H_i in a-In-Ga-Zn-O (In:Ga:Zn = 5:1:6) by HSE06 (relaxed in HSE06) (remark: a learned potential made the glass; not checked against measurements; the RPA puts such levels lower in energy; some of its traps are shallow in r2SCAN, and may ionise in a larger cell) => site-to-site standard deviation of the +1/-1 thermodynamic transition level 0.21 eV, standard deviation over sites of the transition level ε(+1/-1), including any exothermic hop at each charge 0.19 eV
H_i in a-In-Ga-Zn-O (In:Ga:Zn = 1:3:2) by r²SCAN (remark: a learned potential made the glass; not checked against measurements; the RPA puts such levels lower in energy) => standard deviation of ε(+1/-1) across sites (hydride only for q = -1) 0.10 eV